Formula & Theory & Remark & ΔE$_{ads}$ relative to the free atom, after incorporation into or rearrangement of the surface [eV] \\
\hline
lone Ta adatom at a step of Cu(100) whose edge runs along a close-packed row & r2SCAN+rVV10 & this method missed its lab check on metal adatoms; functionals disagree on its spin; one such structure, met by chance & -6.243 \\
isolated Pt adatom on Ag(110) & r2SCAN+rVV10 & this method missed its lab check on metal adatoms; one such structure, met by chance & -5.539 \\
single Cu adatom on Al(111) with Ta in a quarter of its top layer & r2SCAN+rVV10 & this method missed its lab check on metal adatoms; the added element's arrangement is assumed; one such structure, met by chance & -3.273 \\